At the harmonic transition-state theory on r2SCAN+rVV10//rev-vdW-DF2 level, the reaction SiI2N(C(CH3)(NCH(CH3)2))(CH(CH3)2)* → SiIN(C(CH3)(NCH(CH3)2))(CH(CH3)2)* + I* on Co/Si-terminated CoSi2(110) (remark: the same calculation in rev-vdW-DF2 missed its lab check on barriers; the saddle has no imaginary mode on a rigid slab) shows a lg(k_fwd/s⁻¹) at 200 °C of 11.5, a lg(k_fwd/s⁻¹) at 300 °C of 11.7, a lg(k_fwd/s⁻¹) at 400 °C of 11.9 and a log₁₀(k_−1/s⁻¹), reverse step, per site with θ = 1 for each reacting adsorbate, T = 300 °C of 7.4. At the r2SCAN molecular dynamics level, a struck O lattice atom in InGaZnO4 (layered, Ga/Zn-ordered structure, axes b < a < c, bonded to 3 In and 1 Zn, 182-atom cell at 0 K, kicked about 3° off [010], 43° from pointing at a bonded neighbour, on a line that passes 0.2 Å from the O atom 3.3 Å ahead, one trajectory after a recoil of 14.3 eV) (remark: may be off, as a trajectory didn't conserve energy well; may depend on the k-points and the cell's size) shows a ΔE_pot at 313.12 fs (relative to the pristine crystal) of 8.79 eV and a ΔE_pot at 470.62 fs (relative to the pristine crystal) of 8.18 eV.